DFT results

Crystal & Space group & System & Method & Distance between Cu and its nearest neighbor Sb in the -1 charge state [Å] & Copper displacement from the lattice site in the -1 charge state [Å] \\
\hline
AlSb & F-43m & Cu on Al's site & r2SCAN+rVV10 & 2.52 & 0.01 \\